Simulation summary

compound  case  method  remark  result
reaction Ti(N(CH3)2)2Cl2* + SiH3* → Ti(N(CH3)2)2Cl* + SiH3Cl* on Si/Ti-terminated Ti5Si3(0001)  -  harmonic transition-state theory on optB88-vdW//rev-vdW-DF2  the same calculation in rev-vdW-DF2 missed its lab check on barriers; the program warned about an electronic state; the barrier may be too low, as DFT didn't follow the whole path; the barrier may be far too high, as the path may not begin at the reactant's lowest pose  log10 of the forward rate constant in s⁻¹ (200 °C, per site at unit coverages) 2.7; log10 of the forward rate constant in s⁻¹ (300 °C, per site at unit coverages) 4.5; log10 of the forward rate constant in s⁻¹ (400 °C, per site at unit coverages) 5.7; log10 of the backward rate constant in s⁻¹ (300 °C, per site at unit coverages) 5.6
MoO$_2$Cl$_2$* → MoOCl$_2$* + O* on tetragonal MoSi$_2$(112), Si-terminated, 4.0 N(CH$_3$)$_2$ nm⁻² precoverage  in-plane cell area 1.24 nm²  harmonic transition-state theory on r2SCAN+rVV10//rev-vdW-DF2  the same calculation in rev-vdW-DF2 missed its lab check on clean surfaces' barriers; the surface itself rearranges; it may split as it lands; may be too fast, as any rise to the separated fragments isn't counted  log10 of the forward rate constant in s⁻¹ (200 °C) 10.3; log10 of the forward rate constant in s⁻¹ (300 °C) 10.8; log10 of the forward rate constant in s⁻¹ (400 °C) 11.1
the reaction Rh(C2H4)2(acac)* → Rh(C2H4)(acac)* + C2H4* on Rh(111) precovered with 15.9 Zn per nm²  1.57 nm² cell, acac: acetylacetonate  harmonic transition-state theory on optB88-vdW//rev-vdW-DF2  the same calculation in rev-vdW-DF2 missed its lab check on clean surfaces' barriers; may be too fast, as any rise to the separated fragments isn't counted  log10 of the forward rate constant in s⁻¹ (200 °C) 7.5; log10 of the forward rate constant in s⁻¹ (300 °C) 8.7; log10 of the forward rate constant in s⁻¹ (400 °C) 9.5; log10 of the reaction probability per collision from the gas (300 °C) -0.8
CH$_3$N(CH$_2$)CH$_2$(a) → CH$_2$N(CH$_2$)CH$_2$(a) + H(a) on the Pt(111) facet  -  harmonic transition-state theory on rev-vdW-DF2  this method missed its lab check on barriers  log10 of the forward rate constant in s⁻¹ (200 °C) 7.5; log10 of the forward rate constant in s⁻¹ (300 °C) 8.5; log10 of the forward rate constant in s⁻¹ (400 °C) 9.3; log10 of the backward rate constant in s⁻¹ (300 °C, per site at unit coverages) 4.5